Computed values

Y-Pt-Ag compound Y$_2$PtAg in Fm$\bar{3}$m
functional: GGA-PBEsol
atomic volume: 21.5 A^3/atom

ordered In$_{0.75}$Ga$_{0.25}$ in Pm$\bar{3}$m
functional: optPBE-vdW
second-order elastic constant C$_{44}$: 7.23 GPa
Poisson's ratio ν$_H$ in the Hill approximation: 0.434
longitudinal wave velocity of the polycrystalline aggregate: 2.427 km s⁻¹
transverse elastic wave velocity in the polycrystal: 0.826 km s⁻¹
Θ$_D$ (elastic): 93.99 K

In2Ga2AlN5 in Imm2
functional: LDA
average electron effective mass: 0.12 m_0

ordered Ga$_{0.25}$Al$_{0.75}$P$_{0.25}$Sb$_{0.75}$ in Cm
functional: r²SCAN
average electron effective mass: 0.12 m_0

silver actinium scandium selenide (Ag$_2$AcScSe$_4$) in P2/m
functional: GGA-PBEsol
remark: doubtful
directionally averaged hole effective mass (harmonic mean): 0.279 m_0

BaSr3CaTe5 in Cm
functional: r²SCAN
longitudinal wave velocity of the polycrystalline aggregate: 3.664 km s⁻¹
transverse elastic wave velocity in the polycrystal: 2.142 km s⁻¹
Θ$_D$ (elastic): 210.6 K

Na2LiSbSe4 in I-4, on the lattice of Na2LiPSe4
functional: GGA-PBEsol
lowest zone-center optical phonon frequency (negative if imaginary): -35.45 1/cm

Rb2LiYF6 in Fm-3m
functional: DD-RSH-CAM
computed E$_g$^dir: 13.21 eV